Formula & Symmetry & Theory & Cell volume per atom [Å^3/atom] \\
\hline
Zn4Au4InMgBa2 & C2/m, monoclinic & r2SCAN & 22.8 \\